{"compound": "ZrTi₄Mn", "space_group": "C2/m, no. 12", "method": "DFT-LDA", "remark": "doubtful: it includes the strain energy of another functional's geometry", "formation energy per atom [eV/atom]": -0.1}
{"compound": "Y₂HfO₅", "space_group": "Cmcm, no. 63", "method": "r2SCAN meta-GGA", "formation energy per atom [eV/atom]": -3.9}
{"compound": "Mg₂ZnCoF₈", "space_group": "P1̄, no. 2", "method": "r2SCAN meta-GGA", "volume per atom [Å³/atom]": 11}
{"compound": "HfCo₅", "space_group": "F4̄3m, no. 216", "system": "Rh(Co) (16-fold site), 1/20 substitution", "method": "HSE06 hybrid DFT", "remark": "doubtful: it includes the strain energy of another functional's geometry", "substitutional energy [eV]": -1.3}
{"compound": "Y₂NiIn", "space_group": "P4/mmm, no. 123", "method": "DFT-LDA", "remark": "doubtful: it includes the strain energy of another functional's geometry", "formation energy per atom [eV/atom]": -0.5}
{"compound": "Mg₅Ni(110) surface", "space_group": "P4/mmm, no. 123", "system": "6.6-Å-thick slab", "method": "r2SCAN meta-GGA", "remark": "doubtful", "density of states N(E) averaged over approximately EF ± 0.2 eV [states/eV per atom]": 0.542}
{"compound": "Au₂AgPd₇Sn₂", "space_group": "Cm, no. 8", "method": "DFT (PBEsol)", "density of states N(E) averaged over approximately EF ± 0.4 eV [states/eV per atom]": 0.451}
{"compound": "Sc₆As₅Se", "space_group": "C2/m, no. 12", "method": "HISS", "density of states N(E) averaged over approximately EF ± 0.4 eV [states/eV per atom]": 0.150}
{"compound": "Sc₃Pt₂(101̄0) surface", "space_group": "P3̄m1, no. 164", "system": "15.7-Å-thick slab", "method": "WC", "density of states N(E) averaged over approximately EF ± 0.2 eV [states/eV per atom]": 0.793}
{"compound": "Ca2YAu3", "space_group": "Cmmm", "system": "(010) surface, 22.8 Å film", "method": "v2-sregTM", "electron work function [eV]": 3.1}
{"compound": "Ru2Ge", "space_group": "Pnma", "method": "PET-OMat-S (machine-learned potential)", "formation energy per atom [eV/atom]": -0.1}
{"compound": "TiAgAl₂(100) surface", "space_group": "I4̄m2, no. 119", "system": "5.8-Å-thick slab", "method": "DFT (PBEsol)", "density of states N(E) averaged over approximately EF ± 0.2 eV [states/eV per atom]": 0.994}
{"compound": "CaAuGa", "system": "(100)-oriented film, around 8 Å in thickness, indices relative to the ordered structure's axes", "method": "HSE06 hybrid DFT", "calculated VBM–CBM gap [eV]": 0.0}
{"compound": "SrAg₅In(100) surface", "space_group": "I4̄m2, no. 119", "system": "10.8-Å-thick slab", "method": "r2SCAN meta-GGA", "mean nearest-neighbour distance [Å]": 2.834, "slab thickness between the outermost nuclei [Å]": 9.858, "min. internuclear distance [Å]": 2.743}
{"compound": "Sn₃Pt₂S₁₀", "space_group": "C2/m, no. 12", "system": "free-standing 2D crystal, layer count 1", "method": "SevenNet-0+D3(BJ) (machine-learned potential)", "formation energy per atom [eV/atom]": -0.4}
{"compound": "Hf3TiPd2", "space_group": "P4mm", "system": "neutral Pd vacancy (13-fold site), 24-atom cell, from the pure elements", "method": "DFT (PBEsol)", "formation energy [eV]": 2.6}
{"compound": "In₆As₅Sb", "space_group": "P4̄m2, no. 115", "system": "Zn(In) (site 3 of 3), 16.7% Zn-doped", "method": "DFT (PBEsol)", "calculated E_gap (HOMO-LUMO) [eV]": 0.000}
{"compound": "MgHgZnTe₃(010) surface", "space_group": "Cm, no. 8", "system": "6.7-Å-thick slab", "method": "HSEsol", "calculated Eg (direct) [eV]": 2.326}
{"compound": "Pt₃Ni₄Al₇", "space_group": "P4/mmm, no. 123", "method": "MACE-MPA-0 (machine-learned potential)", "bulk modulus B0 [GPa]": 186}
{"compound": "Al2O3", "space_group": "P63/mmc", "system": "(10-10) surface, 7.8 Å film", "method": "DFT (PBEsol)", "ionization potential (IP) [eV]": 6.3}
{"compound": "TaRh8", "space_group": "I4/mmm", "system": "(100) surface, 8.1 Å film", "method": "r2SCAN meta-GGA", "surface energy γ [J m⁻²]": 2.6}
{"compound": "In₃Ga₂P₂Sb₃", "space_group": "C2, no. 5", "system": "Sn(In) (site 1 of 2), 1/9 substitution", "method": "r2SCAN meta-GGA", "cell length a [Å]": 13.67, "length of lattice vector b [Å]": 6.160, "unit cell dimension c [Å]": 9.619, "change in cell volume per atom [%]": 1.113}
{"compound": "Ba₂Ag", "space_group": "Pnma, no. 62", "method": "r2SCAN meta-GGA", "cell length a [Å]": 6.967, "length of lattice vector b [Å]": 4.898, "unit cell dimension c [Å]": 16.64, "D_calc [g/cm³]": 4.475, "mean nearest-neighbour distance [Å]": 3.298, "min. internuclear distance [Å]": 2.979}
{"compound": "Zr2IrCo3", "space_group": "R-3m", "method": "vdW-DF-cx", "density of states N(E) averaged over approximately EF ± 0.4 eV [states/eV per atom]": 1.210}
{"compound": "Mg₂Pt₉Ga", "space_group": "P4/mmm, no. 123", "system": "V(Pt)[0] (site 2 of 4), 24 atoms/cell", "method": "OFR2", "density of states N(E) averaged over approximately EF ± 0.4 eV [states/eV per atom]": 0.693}
{"compound": "MnFeAs(110) surface", "space_group": "F4̄3m, no. 216", "system": "7.7-Å-thick slab", "method": "MS-PBEl", "remark": "doubtful", "density of states N(E) averaged over approximately EF ± 0.2 eV [states/eV per atom]": 0.513, "spin polarization ratio near the Fermi energy [%]": 77.65, "largest single-site spin moment (m_max) [μB]": 3.445}
{"compound": "La5Ni5Cu2", "space_group": "C2/m", "system": "Y substituting for La (11-fold site), 1 in 15", "method": "HISS", "density of states N(E) averaged over approximately EF ± 0.4 eV [states/eV per atom]": 0.488}
{"compound": "Ag5Cu3", "space_group": "I4mm", "system": "(100) surface, 5.9 Å film", "method": "r²SCAN+SOC", "remark": "doubtful", "density of states N(E) averaged over approximately EF ± 0.2 eV [states/eV per atom]": 0.336}
{"compound": "K2NiF4-type Sr₂RuO₄", "system": "Re(Ru), 1/5 substitution", "method": "DFT (PBEsol)", "remark": "doubtful", "substitutional energy [eV]": -2.0}
{"compound": "Hf₄S₅Se₂Te", "space_group": "Cm, no. 8", "method": "HSE06+D3(BJ)", "remark": "doubtful: the average over energy may be far from the value at the Fermi level itself, and can even change the other way", "density of states N(E) averaged over approximately EF ± 0.4 eV [states/eV per atom]": 0.053}
{"compound": "SrRh₆Ge₃Si", "space_group": "P6̄m2, no. 187", "system": "In(Si), 1/6 substitution", "method": "HSE06 hybrid DFT", "density of states N(E) averaged over approximately EF ± 0.4 eV [states/eV per atom]": 0.288}
{"compound": "Mg₄Pd₂GaAl", "space_group": "P6̄m2, no. 187", "method": "PET-OMAD-S (machine-learned potential)", "volume per atom [Å³/atom]": 18}